First-principles data

1. bare rutile SnO2(110), ordered monolayer of the thiol C18H38S (R-SH → RS* + H*, R = octadecyl, H* on a surface anion): optB88-vdW on rev-vdW-DF2 geometries (remark: not checked against measurements; sensitive to the slab's thickness; a small difference, which magnifies errors; at one density or more, the slab's gap closes, so charge may pass between its sides) reaction energy ΔE$_{r}$ per molecule inserted into the monolayer (from 3.11 to 4.66 molecules/nm², negative if downhill) -2.2 eV
2. β-Si3N4(0001) with 6.0 NH2 and 6.0 NH per nm², reaction N-Si(SiCl3)Cl2* + NH3 → N-Si(SiCl3)Cl(NH2)* + HCl (co-reactant's ligand exchange; following N-H* + Si2Cl6 → N-Si(SiCl3)Cl2* + HCl; the grafted Si is bonded to one NH of the surface; SiCl3 = trichlorosilyl), 1.50 nm² cell: ωB97M-V//r²SCAN+rVV10 (remark: r2SCAN+rVV10 missed its lab check on barriers; the saddle may be that of another motion) transition-state energy relative to the adsorbed state 0.63 eV, E$_{TS}$ relative to separated reactants 0.08 eV, ΔE‡_rev (referenced to an intermediate) 0.35 eV, ΔE‡_overall, largest rise from any state to a subsequent one, desorption step included 0.91 eV
3. t-HfO$_{2}$ (101) slab in vacuum (P42/nmc, 3 cation layers), indexed using lattice constants 3.6 × 3.6 × 5.2 Å, uncoated, variable-cell relaxation in plane, as-cut area basis: r²SCAN+rVV10 (remark: not checked against measurements) energy of the parent bulk crystal relative to the bulk monoclinic (P21/c) phase 127.8 meV per cation
4. hexagonal TaN (P$\bar{6}$m2), oxygen interstitial, energetically preferred site, O with 3 Ta and 6 N neighbors: DFT-r2SCAN minimum O-Ta distance 1.86 Å, minimum O-N distance 2.36 Å, distance from O to the nearest ideal Ta lattice site 1.70 Å
5. HfO$_{2}$ (polar orthorhombic, Pca2_1) co-doped with Al on 12.5% and Si on 6.25% of cation sites, with charge-compensating vacancies on 3.12% of the O sublattice, zero external stress, random alloy modelled by one Hf$_{26}$Al$_{4}$Si$_{2}$O$_{62}$ SQS: DFT-r2SCAN (remark: not checked against measurements; uncertain, as one strain is very soft) B$_{H}$ 178 GPa, shear modulus (Voigt–Reuss–Hill average) 76 GPa
6. an isolated pair of neutral N and Os atoms, lowest electronic state found, relative to the separate atoms: scalar-relativistic MP2 (remark: not checked against measurements) interaction energy at a separation of 0.6 Å 434.5 eV, interaction energy at a separation of 0.7 Å 239.6 eV
7. interstitial O in amorphous In-Ga-Zn-O with an In:Ga:Zn atomic ratio of 2:1:1, charge 0, as a peroxide ion, with O bonded to In at 2.19 Å, In at 2.19 Å, and O bonded to Zn at 1.94 Å, Zn at 2.04 Å: DFT-r2SCAN (remark: a learned potential made the glass) interatomic distance in the O–O bond 1.478 Å, highest harmonic LVM wavenumber of the defect in a rigid host 892 1/cm, average net Bader charge on that O -0.71 e
8. cleavage of the In–As bond by aqueous HF$_{2}$⁻ in the In(OH)$_{2}$(H$_{2}$O)-AsH$_{2}$ cluster model of InAs, 1 M etchant, 3 more waters treated explicitly, bond from the metal to the incoming group forms first: ωB97M-V/C-PCM//B3LYP-D4 (remark: this method missed its lab check; the change with temperature is unreliable; the metal has fewer neighbors than in many solids, so may react far more easily than its film; the metal may hold too few waters; ωB97M-V's barriers on metals are below measured ones) log10 of the Eyring rate constant per bond (s⁻¹) at 80 °C and 1 M etchant -4.5
9. gaseous P(SiH3), name: (silyl)phosphorus: ωB97X-D3(BJ) d(P–Si) 2.236 Å
10. CH$_{3}$NC(CH$_{3}$)NCH adsorbed on the Ru(10$\bar{1}$5) surface: rev-vdW-DF2 d(C_ads–Ru_surf), shortest 2.09 Å, d(N_ads–Ru_surf), shortest 2.08 Å, d$_{max}$(C-N) within the adsorbate 1.47 Å, r(C–C) within the adsorbate 1.50 Å
11. amorphous In-Ga-Zn oxide (In:Ga:Zn = 4:1:1), O atom (bonded to 3 In at 2.05 to 2.18 Å), defect-free, quenched sample 3: HSE06 on r²SCAN geometries (remark: such values missed their lab check; a learned potential made the glass) C_Q(¹⁷O) 3.67 MHz
12. Cu at the Σ5 (001) twist grain boundary in fcc Rh, substituting for Rh, 2.77 solute atoms per nm²: PBEsol + Landauer transport (remark: the same calculation in r2SCAN missed its lab check on pure metals' clean boundaries; may not be converged) added area-specific resistance vs. the undoped boundary 0.047 fΩ m², specific resistance 0.468 fΩ m², mean probability of electron backscattering at the interface 52.5 %, Landauer G/A 1.121 ×10¹⁵ S/m²
13. cubic MgO (Fm$\bar{3}$m), hafnium replacing magnesium, charge-state-specific ground-state geometry: DD-r²SCAN (remark: not checked against measurements) charge-state transition level (2+/1+) referenced to the VBM 6.64 eV, pressure coefficient of the (+2/+1) transition level relative to the valence band maximum -6 meV/GPa, pressure coefficient of E$_{C}$ − ε(+2/+1) 71 meV/GPa
14. perovskite CaTiO3, (001) film at +3% biaxial strain, space group Pmn21, pseudocubic axes a ≤ b: DFT-PBEsol (remark: not checked against measurements) mean polar displacement Δ_Ti along a 0.129 Å, average Ti polar off-centering along b 0.129 Å, mean Ti polar displacement along the c axis 0.000 Å
15. gaseous GaMe2(iPr), name: isopropyldimethylgallium: ωB97M-V//ωB97X-D3(BJ) (remark: the ion is at best metastable) Ga 4p character of the excess-electron orbital in the relaxed anion 54 %, Ga 4s character of the excess-electron orbital in the relaxed anion 14 %, H 1s character of the excess-electron orbital in the relaxed anion 9 %, C 2p character of the excess-electron orbital in the relaxed anion 8 %, contribution from outside the free atoms' occupied shells to the extra electron's orbital in the optimised anion 12 %, rms radius of the anion orbital holding the extra electron after geometry relaxation 2.4 Å
16. hexagonal AlN (P6$_{3}$mc), hexagonal wurtzite, compressive loading parallel to [0001], cell otherwise free to deform: DFT-r2SCAN E$_{strain}$ at 9% compressive strain 71.8 meV per atom, E$_{strain}$ at 9.5% compressive strain 77.9 meV per atom, E$_{strain}$ at 10% compressive strain 83.9 meV per atom
17. tetragonal Hf$_{2}$Si (I4/mcm), silicon vacancy: DFT-PBEsol (remark: the same calculation in r2SCAN missed its lab check on diffusion in compounds) defect formation energy (effective), E$_{f}$^eff, for the on-stoichiometry crystal at 300 °C 2.58 eV
18. oxygen vacancy near the a-ZrO$_{2}$/a-Al$_{2}$O$_{3}$ interface, 4.2 Å deep in a-Al$_{2}$O$_{3}$ from interface 2, bonded to 3 Al, for E$_{F}$ at the valence band edge of a-ZrO$_{2}$ and O$_{2}$ molecules as the reservoir: HISS (remark: one site in one model; not checked against measurements) ΔE$_{f}$, charge state +1 2.60 eV, ΔE$_{f}$, charge state 0 6.73 eV
19. bare Cu(111), TaCl5 adsorbed on a full inhibitor layer of aniline (bound by aniline → C6H6N* + ½ H2; 5.4 per nm²), 1.48 nm² cell: transition-state theory on optB88-vdW//r²SCAN+rVV10 (remark: not checked against measurements; with estimated vibrations) log10 of the molecular desorption rate constant in s⁻¹ at 250 °C 13.0
20. Cu$_{2}$O(100) with 5.6 bridging OH/nm² (model of native copper oxide), ethanol adsorbed, 1.43 nm² slab cell, gas phase at 10 Pa: transition-state theory on rev-vdW-DF2//r²SCAN+rVV10 (remark: not checked against measurements) log10 of the fractional coverage of physisorbed or chemisorbed intact molecules in equilibrium with the gas at 250 °C, not counting reactions -6.6
21. LaLuO$_{3}$ perovskite, (001)-oriented film under -1% biaxial strain, space group P21/m, pseudocubic setting with a ≤ b: r²SCAN+rVV10 (remark: this method missed its lab check; r2SCAN+rVV10 missed a lab check of how strain shifts anatase's soft mode) frequency of the soft mode polarized along a 134 1/cm, soft-mode frequency along the b axis 93 1/cm, frequency of the soft mode polarized along c 134 1/cm, relative weight of the soft mode in the phonon part of the permittivity (E ∥ a) 0.19, fractional soft-mode contribution to ε$_{ion}$ along b 0.29, proportion of the ionic dielectric response along c arising from the soft phonon 0.17
22. an antiparallel bilayer of HfS2 in AbC AcB stacking, under a vertical pressure of 2 GPa, sites lettered from the bottom, anions in capitals: r²SCAN+rVV10 (remark: not checked against measurements) valence band maximum at the Γ point with respect to the top-surface vacuum level -6.674 eV, layer-resolved VBM weight (layer 1, numbered bottom to top) 62 %, layer-resolved VBM weight (layer 2, numbered bottom to top) 38 %, M-valley conduction band edge E$_{c}$ relative to the vacuum level on the upper side -5.113 eV, proportion of the conduction-band-edge state localised in layer 1 from the bottom 32 %, proportion of the conduction-band-edge state localised in layer 2 from the bottom 68 %
23. HfZrO4 (Pc), Mg on Hf's site, net spin 1 μB at charge -1 and 0 μB at charge -2: DD-r²SCAN (remark: one charge is never the lowest (negative U); such barriers missed their lab check, and real ones can be far lower) E$_{b}$,n (classical, CC diagram, q = -1 before capture) 2.20 eV
24. pristine TiN(100), reaction [C5H7O2]* + MoCp2H2 → H* + [C5H7O2]MoH(C5H5)2* (MoCp2H2 = bis(cyclopentadienyl)dihydridomolybdenum) at a full inhibitor layer of acetylacetone (enol) (bound by Hacac → C5H7O2* + ½ H2; 3.4 per nm²), less one molecule per cell,, 1.78 nm² slab cell, gas phase at 10 Pa: transition-state theory on optB88-vdW//r²SCAN+rVV10 (remark: not checked against measurements; a spectator ligand has slipped on or left its metal; from a constrained structure, not a true saddle; the constraint may raise the top; the product can fall back, so it assumes a further step that takes 1 s; with estimated vibrations) log10 of the net rate per site in s⁻¹ at 150 °C, ignoring competing reactions -39.9, log10 of the net rate per site in s⁻¹ at 250 °C, ignoring competing reactions -34.9, log10 of the net rate per site in s⁻¹ at 350 °C, ignoring competing reactions -31.5
25. oxygen interstitial defect in a-In-Zn-O, In/Zn = 1/2, at a site where it rests at charge 0 as a peroxide ion, with O bonded to Zn at 2.00 Å, Zn at 2.07 Å, In at 2.24 Å, and O bonded to In at 2.19 Å, In at 2.51 Å, Fermi level at the conduction band minimum, against ½O2: DD-PBE0 (remark: a learned potential made the glass; not checked against measurements, and a related check on crystals missed; a single hole may be bound too weakly; one site in one model; a lower form of another sort isn't counted) ΔE$_{f}$ (charge -1) 0.29 eV
26. hydroxylated (101) surface of α-cristobalite SiO$_{2}$, 4.9 OH nm⁻², all single silanols, reaction O-Mo(NMe2)3* + H2O → O-Mo(NMe2)2(OH)* + HNMe2 (co-reactant's ligand exchange; following O-H* + Mo(NMe2)4 → O-Mo(NMe2)3* + HNMe2; the grafted Mo is bonded to one O of the surface), surface supercell of 1.63 nm²: transition-state theory on rev-vdW-DF2//r²SCAN+rVV10 (remark: r2SCAN+rVV10 missed its lab check on barriers; a lower path may exist; the products lie above the transition state) log10 r (r in s⁻¹ per free site), from the gas phase at 1 Torr and 100 °C 4.5, log10 r (r in s⁻¹ per free site), from the gas phase at 1 Torr and 200 °C 3.8, log10 r (r in s⁻¹ per free site), from the gas phase at 1 Torr and 300 °C 3.3, log10 r (r in s⁻¹ per free site), from the gas phase at 1 Torr and 400 °C 3.0, log10 of the rate constant in s⁻¹ from the adsorbed state at 100 °C 8.3, log10 of the rate constant in s⁻¹ from the adsorbed state at 200 °C 9.0
27. the reaction SiClI* → SiCl* + I* on Si-terminated tetragonal WSi2(112): rev-vdW-DF2 (remark: this method missed its lab check; the saddle is mainly another motion than the bond's breaking) forward barrier E$_{a}$,fwd, referenced to the adsorbed reactant 0.06 eV
28. amorphous InGaZnO_x (In/Ga/Zn molar ratio 1/1/4), Ga atom (neighbours O at 1.82, 1.84 and 1.92 Å; nearest metal Zn at 2.62 Å; 2.21 Å from the defect) with the most spin in its sphere at an O vacancy holding one H (charge 0; as H on metal; the missing O was bonded to 2 Ga and 2 Zn; nearest metals Zn at 1.4 Å, Ga at 1.9 Å, Ga at 2.3 Å, Zn at 2.6 Å and Zn at 3.0 Å): DFT-r2SCAN (remark: not checked against measurements; a learned potential made the glass; this method's Ga and In couplings were 30 to 70% too small in two measured radicals; the isotropic part lacks core polarization; this form is never the stable one in HSE06) isotropic hyperfine parameter for ⁶⁹Ga 1194 MHz, principal value of A(⁶⁹Ga) with the smallest magnitude 1133 MHz, intermediate-magnitude principal value of the ⁶⁹Ga hyperfine tensor 1137 MHz, largest-magnitude principal value of the ⁶⁹Ga hyperfine tensor 1311 MHz
29. gaseous GaCl2(NHMe2), name: dichloro(dimethylamine)gallium: ωB97M-V//ωB97X-D3(BJ) (remark: not checked against measurements) adiabatic ionization energy 6.38 eV
30. gas-phase reaction SiF3(NHiPr) → SiHF3 + HN=CMe2: transition-state theory on ωB97M-V//PBE0-D3(BJ) (remark: not checked against measurements) log10 of the high-pressure-limit rate constant in s⁻¹ at 200 °C -19.0, log10 of the high-pressure-limit rate constant in s⁻¹ at 300 °C -13.5, log10 of the high-pressure-limit rate constant in s⁻¹ at 400 °C -9.6
31. wurtzite ZnO (P6$_{3}$mc), cobalt interstitial: r²SCAN with HSE06 band edges (remark: a lower state may be missing; less sure for a partly filled d or f shell; the host's gap may be too narrow) charge-state transition level (2+/1+) referenced to the VBM 2.02 eV, charge-state transition level (2+/1+) under the CBM 0.52 eV
32. the gas-phase protolysis RhH(CO)4 + HCl → RhCl(CO)4 + H2: PBE0-D3(BJ)//ωB97X-D3(BJ) (remark: the same calculation in ωB97M-V missed its lab check on transition metals' reaction enthalpies) heat of reaction ΔH at 298 K 12.6 kJ/mol